{"formula": "NbTe2", "case": "sheet", "xc": "HISS", "work function [eV]": 5.34}
{"formula": "Ta4CS5(100) surface", "sg": "C2/m, #12", "case": "14.6 Å thin film", "xc": "r²SCAN", "surface energy γ [J m⁻²]": 0.29}
{"formula": "Mg2SrAsP", "sg": "Cmmm, #65", "xc": "TPSS", "formation energy [eV/atom]": -0.93}
{"formula": "Cd8S7Se", "sg": "Pmm2", "case": "neutral S vacancy (site 2 of 5), 32-atom cell", "xc": "r²SCAN", "mean outward NN displacement Δr around the defect [Å]": -0.382, "largest host-atom relaxation distance [Å]": 0.388}
{"formula": "ZnPd4Sr2Si3", "sg": "P-4m2, #115", "case": "Sb substituting for Si (SbSi) (4-fold site), sublattice concentration 1/12", "xc": "PBEsol", "energy of substitution [eV]": -0.24}
{"formula": "In2TeSe", "sg": "P63mc, #186", "case": "2D sheet, 2 ML", "xc": "LDA", "calculated direct gap Eg,dir [eV]": 0.736}
{"formula": "TaNb3Rh12", "sg": "Im-3m", "xc": "MS1", "atomic volume [Å³/atom]": 14.3}
{"formula": "Be7MgC4", "sg": "P-43m, #215", "xc": "RPA@r²SCAN", "Mg2C–Be2C mixing energy (Fm-3m endmembers as reference) [meV per atom]": 171.1}
{"formula": "CuZn3Ga", "sg": "Cmcm", "xc": "r²SCAN+D3(BJ)-ATM", "calculated band gap [eV]": 0.00}
{"formula": "Al3Cu2Ni3", "sg": "P-1, #2", "xc": "PET-OMat-S (machine-learned potential)", "G_VRH [GPa]": 55.19, "aggregate Young's modulus Y (VRH) [GPa]": 147.3, "isotropic Poisson ratio (VRH)": 0.335, "isotropic aggregate VP [km s⁻¹]": 5.814, "polycrystalline transverse sound velocity [km s⁻¹]": 2.897, "ΘD (elastic) [K]": 421.2}
{"formula": "MnSrCs2Br6", "sg": "P-3m1, #164", "case": "neutral interstitial Li atom (Li_i), 30 atoms/cell", "xc": "N12", "total spin moment per cell [Bohr magnetons]": 14, "highest spin magnetic moment among all atomic sites [Bohr magnetons]": 4.279}
{"formula": "CrTiN(100) surface", "sg": "P4/nmm, #129", "case": "4.4 Å thin film", "xc": "HSE06", "remark": "doubtful: the run may have ended in a false, metastable or unconverged electronic or spin state", "highest spin magnetic moment among all atomic sites [Bohr magnetons]": 2.853}